First-principles data

According to DFT-PBEsol, Ga2BP3 [P3m1, no. 156] has a lowest optical-branch frequency at the BZ center (negative for an imaginary mode) of 74.83 cm^-1. According to EAM (force field), AgPd8 [I4/mmm, no. 139] has a B_0 of 183 GPa.